Computed values

crystal  case  theory  remark  solution energy (taking up monoclinic HfO2 and giving off monoclinic ZrO2) [eV per Hf]
free-standing (001) slab of polar orthorhombic (Pca21) ZrO2 with 6 cation layers  polar c axis, 1×2 cell, 2 OH⁻ on the P+ face, 2 H⁺ on the P− face and 1 Hf_Zr per 53 Å², Hf in the P+ surface cation layer  one-shot HSE06 on r²SCAN+rVV10 orbitals and geometries  not checked against measurements  0.011